First-principles data

At the r²SCAN level, solute Ni atoms in NbSi₂ (space group P6₂22, hexagonal) (rich limits set by the pure elements or spontaneous vacancies, ignoring other compounds) (remark: not checked against measurements) shows an equilibrium activation energy for diffusion by the interstitial mechanism, relative to its most stable site (Nb-rich limit) of 2.89 eV and an equilibrium activation energy for diffusion by the interstitial mechanism, relative to its most stable site (Si-rich limit) of 2.24 eV. At the r2SCAN+rVV10 level, Ca- and Mo-codoped o-ZrO₂ (Pca2₁), Ca at 6.25% and Mo at 6.25% of the cation sublattice (stress-free, one quasi-random Zr28Ca2Mo2O64 cell, uniform polarization reversal through the tetragonal structure) shows an average relative displacement of anions and cations on polarization reversal of 0.557 Å and a path-averaged dynamical charge of the anion of -1.99 e. At the LAK on r2SCAN geometries level, a Zn atom (bonded to 4 O and 1 H; to 5 O without the defect; 1.90 Å from the defect) at an O vacancy holding one H (charge +1; as H on metal; the missing O was bonded to 2 In and 2 Zn; nearest metals In at 1.9 Å, Zn at 2.0 Å, Zn at 2.2 Å, In at 3.0 Å and Ga at 3.0 Å) in amorphous In-Ga-Zn oxide (In:Ga:Zn = 1:1:4) (remark: such values missed their lab check; a learned potential made the glass) shows a nuclear quadrupole coupling constant C_Q of ⁶⁷Zn of 6.8 MHz. At the LAK on r2SCAN geometries level, a Ga atom (bonded to 4 O; 3.20 Å from the defect) at interstitial H (charge -1; as H on metal; nearest metals In at 1.9 Å, In at 1.9 Å, Ga at 3.2 Å, Ga at 3.3 Å and Ga at 3.3 Å) in non-crystalline In–Ga–Zn oxide with [In]:[Ga]:[Zn] = 3:1:1 (remark: such values missed their lab check; a learned potential made the glass; usually not the lowest form at this charge) shows a ⁷¹Ga NMR quadrupolar coupling parameter C_Q of -18.8 MHz.